DFT results

CuIn3P2Te2 (P-4m2, no. 115) by r²SCAN+rVV10 => centroid of the Cu-projected phonon DOS 130 cm^-1, centroid of the In-projected phonon DOS 119 cm^-1, centroid of the P-projected phonon DOS 281 cm^-1, centroid of the Te-projected phonon DOS 119 cm^-1
ThRhSb (F-43m) by r²SCAN+rVV10 => cV(298 K) 0.159 J g⁻¹ K⁻¹
Mn2O6Zn (P-31m, no. 162) by r²SCAN+U (remark: may be too low, without LO-TO splitting) => highest phonon frequency ω_max 657 cm^-1
CoGe2 (I4/mcm, no. 140) by r2SCAN => percent change in lattice parameter a per 1% change in volume 0.31, percentage change in lattice constant c for a volume change of 1% 0.38